DFT results

PBEsol run on Zn2HgMgO4 (Pm, #6) finished: mean distance from the Hg site to its 4 nearest neighbours = 2.241 Å